r²SCAN+rVV10 gives RbKSe5 (Cm) a shortest Se–Se distance of 2.37 Å, a NN K–Se separation of 3.37 Å and a NN Rb–Se separation of 3.39 Å.
r²SCAN gives rhombohedral TiV7 (R-3m) a shortest V–V distance of 2.55 Å and a NN Ti–V separation of 2.65 Å.
r²SCAN+rVV10 gives triclinic C24H32CoN10O10 (P-1) a NN O–H separation of 0.98 Å, a NN N–H separation of 1.04 Å, a NN C–H separation of 1.07 Å, a NN C–O separation of 1.26 Å, a NN C–N separation of 1.33 Å and a shortest C–C distance of 1.37 Å.
r²SCAN gives monoclinic AtCs3O6Rb2 (C2/m) a NN At–O separation of 2.02 Å, a NN Rb–O separation of 2.90 Å and a NN Cs–O separation of 2.94 Å.